Computed values

Q³ α-cristobalite SiO2(101) surface (4.9 SiOH nm⁻²), band of the O-C stretch of CH3 bonded to O (the 2nd highest in wavenumber of 3 such; one mode per cell) at the reacting site after the step O-H* + Hf(OMe)4 → O-Hf(OMe)3* + MeOH, lateral cell size 1.6 nm² by GGA-PBEsol (remark: such values missed their lab check in r2SCAN+rVV10; the product may have lower forms) → harmonic wavenumber 1105 cm-1
amorphous InGaZnO4 of low density (5.24 g/cm³), Zn atom (bonded to 4 O; 3.96 Å from the defect) at an O vacancy holding two H (charge +2; as one H on metal and a hydroxyl; the missing O was bonded to 2 In and 2 Zn; nearest metals Zn at 1.9 Å, Zn at 2.0 Å, In at 2.3 Å, In at 2.7 Å and Ga at 3.5 Å) by LAK on r²SCAN geometries (remark: such values missed their lab check; a learned potential made the glass) → quadrupole coupling C_Q of ⁶⁷Zn 28.9 MHz
NH2N/Mo(321) by r²SCAN+rVV10//rev-vdW-DF2 (remark: the same calculation in rev-vdW-DF2 missed its lab check) → formation energy (against NH3(g) and H2(g)) -0.19 eV
Y2B3C2 (space group Cmmm), structure optimized with r2SCAN, axes chosen so that b > c > a by r²SCAN + spin-orbit coupling → mean Fermi velocity 6.26 ×10⁵ m/s